A Zn atom (bonded to 4 O; 3.63 Å from the defect) at an O vacancy holding two H (charge 0; as two H on metals; the missing O was bonded to 2 Ga and 1 Zn; nearest metals Ga at 1.7 Å, Ga at 2.9 Å, Ga at 3.1 Å, Zn at 3.6 Å and Ga at 3.7 Å) in amorphous Ga-Zn oxide (Ga:Zn = 1:1) was studied in LAK on r2SCAN geometries (remark: such values missed their lab check; a learned potential made the glass; includes a lasting rearrangement of the glass), where its nuclear quadrupole coupling constant C_Q of ⁶⁷Zn equals 23.7 MHz.